Cl-modified Cu(100) (1.0 Cl nm⁻² added to the bare surface), recoil ejection of Cl from the surface, kick along the outward normal to the Cl atom, which has 4 Cl-Cu bonds to the surface and is outermost, 1.01 nm² cell at 0 K by r2SCAN molecular dynamics (remark: this method missed its lab check on differences between elements' cohesive energies; the fragment may still share charge with the slab where its flight was stopped; from the kinematics of one elastic head-on hit from behind, so not a sputtering threshold) => minimum He ion energy to give the threshold recoil 10.1 eV, minimum Ne ion energy to give the threshold recoil 3.97 eV, minimum Ar ion energy to give the threshold recoil 3.69 eV, minimum Kr ion energy to give the threshold recoil 4.40 eV, minimum Xe ion energy to give the threshold recoil 5.49 eV, minimum electron energy to give the threshold recoil 56.3 keV
α-cristobalite SiO2(101) with 4.9 Cl per nm², recoil ejection of Cl from the surface, kick along the outward normal to the Cl atom, which has 1 Cl-Si bond to the surface and is outermost, 1.63 nm² cell at 0 K by r2SCAN molecular dynamics (remark: not checked against measurements; from the kinematics of one elastic head-on hit from behind, so not a sputtering threshold) => minimum He ion energy to give the threshold recoil 16.1 eV, minimum Ne ion energy to give the threshold recoil 6.35 eV, minimum Ar ion energy to give the threshold recoil 5.89 eV, minimum Kr ion energy to give the threshold recoil 7.03 eV, minimum Xe ion energy to give the threshold recoil 8.77 eV, minimum electron energy to give the threshold recoil 87.4 keV